crystal & space group & functional & result \\
\hline
Bi$_6$AtO$_{12}$ & No. 148 & r²SCAN+rVV10 shifted to the HSE06 gap & refractive index n (λ → ∞) 2.60; ε$_{inf}$ 6.76; refractive index at 589 nm 2.32; optical birefringence (λ → ∞) 0.252; Δn at 589 nm 0.054; direct absorption onset at α = 1 μm⁻¹ 1.22 eV \\
CeGdGa$_2$I$_2$ & No. 156 & r²SCAN+rVV10 & Ce 5d partial density of states at the Fermi level per eV per Ce atom 0.13; Ce 4f partial density of states at the Fermi level per eV per Ce atom 0.053; Gd 5d partial density of states at the Fermi level per eV per Gd atom 0.15; Gd 4f partial density of states at the Fermi level per eV per Gd atom 0.006; Ga 4s partial density of states at the Fermi level per eV per Ga atom 0.001; Ga 4p partial density of states at the Fermi level per eV per Ga atom 0.031 \\